DFT results

Ti11PdP8 (Pbam) by DFT (r2SCAN) -> cell volume per atom 15.1 Å³ per atom
C2H3Cd2N3O5S (C2/c) by r²SCAN+rVV10 shifted to the HSE06 gap -> energy at which direct absorption first reaches 1 per micrometre 5.95 eV, calculated E_onset − Eg 0.55 eV, energy at which direct absorption first reaches 10 per micrometre 6.66 eV, linear absorption coefficient (direct transitions, 589 nm) 0.00 per μm, ideal solar conversion efficiency of a 0.5 micron thick PV cell without phonon-assisted absorption 0.0 %
AlPtRhMn (I-4m2) by DFT (r2SCAN) -> calculated bandgap 0.00 eV
InScMgTe3 (Cmcm) by r²SCAN+rVV10 -> modulus of rigidity 11.0 GPa, elastic modulus (E) 29.4 GPa, Poisson ratio (ν) 0.33, density 5.22 g/cm³, inverse volume compressibility 27.9 GPa, A^U 15